freestanding (011)-oriented monoclinic Hf0.5Zr0.5O2 (P21/c) thin film with a thickness of 3 cation layers, layered order with Hf and Zr each on every other plane, no surface passivation
functional: r2SCAN+rVV10
remark: not checked against measurements
⟨M–O⟩ bond length of 2-coordinated O at the higher-vacuum-level termination: 1.99 angstrom
avg. O Bader charge (bound to 2 cations, higher-E_vac face): -1.24 e
⟨M–O⟩ bond length of 3-coordinated O at the higher-vacuum-level termination: 2.12 angstrom
avg. O Bader charge (bound to 3 cations, higher-E_vac face): -1.32 e